Simulation summary

| Compound | Symmetry | Functional | Result |
|---|---|---|---|
| C2H5Cl | P2_1/c, monoclinic | r2SCAN+rVV10 shifted to the HSE06 gap | refractive index extrapolated to infinite wavelength 1.58; electronic contribution to the dielectric constant 2.50; optical constant n at 589 nm 1.59; long-wavelength birefringence 0.109; birefringence at a wavelength of 589 nm 0.115; reciprocal dispersive power 64 |
| K2SrPbO4 | P2/m | r2SCAN shifted to the HSE06 gap | refractive index extrapolated to infinite wavelength 1.94; electronic contribution to the dielectric constant 3.78; optical constant n at 589 nm 2.04; long-wavelength birefringence 0.122; birefringence at a wavelength of 589 nm 0.144; absorption threshold for vertical transitions at α = 1 μm⁻¹ 2.66 eV |